First-principles data

Compound, Symmetry, Case, Method, Result
Zn6S5Se, "P-4m2, No. 115", uniaxial [110] strain of +4.5%, Stillinger-Weber (force field), "E_strained − E_unstrained 7.618 meV/atom; uniaxial stress (+ tensile, − compressive) 2.747 GPa"
RbNa2MnO3, "Pnma, No. 62", -, PBE+U, formation energy per atom -1.72 eV per atom
ZrSSe, "P3m1, No. 156", -, PBE+D3(BJ), volume per atom 23.1 Å³/atom
RuNbO4, "Cmmm, No. 65", uniaxial [010] strain of -1.2%, MACE-MPA-0 (machine-learned potential), volume per atom 11.6 Å³/atom